Simulation summary

Within PBEsol on r2SCAN geometries, Ge on Ta's site in amorphous Ir45Ta55 (mean over sites) (remark: not checked against measurements; a learned potential made the glass; some hops end in hardly any well; only 2 sites gave a value; sites were chosen for an easy hop of the host's atom) is found to have a hopping barrier to a neighbouring vacant Ta site of 0.25 eV. Within RPBE on r2SCAN geometries, K at an Ta site in a-TaB2 (mean over sites) (remark: not checked against measurements; a learned potential made the glass; only 2 sites gave a value; sites were chosen for an easy hop of the host's atom) is found to have a hopping barrier to a neighbouring vacant Ta site of 0.82 eV. Within PBEsol on r2SCAN geometries, Sb at an Ta site in a-Ta4N5 (mean over sites) (remark: not checked against measurements; a learned potential made the glass; other atoms move most in some hops; some hops don't start from their lowest state; sites were chosen for an easy hop of the host's atom) is found to have a hopping barrier to a neighbouring vacant Ta site of 0.72 eV. P at an Ta site in a-Ir45Ta55 (mean over sites) was studied in r2SCAN (remark: not checked against measurements; a learned potential made the glass; some hops end in hardly any well; only 2 sites gave a value; sites were chosen for an easy hop of the host's atom), where its hopping barrier to a neighbouring vacant Ta site equals 0.67 eV.